* single copper adatom on gold (111) subjected to 1.5% in-plane biaxial compression: r2SCAN+rVV10 shortest distance to an Au atom at the most stable adsorption site 2.50 Å, vertical distance above the outermost atom of the clean surface, at the minimum-energy site 1.83 Å, Bader charge q in the most favorable site 0.32 e, abs(ms) of the adatom from Hirshfeld partitioning, lowest-energy adsorption site 0.00 μ_B, energy in the hcp hollow less that in the fcc hollow 0.020 eV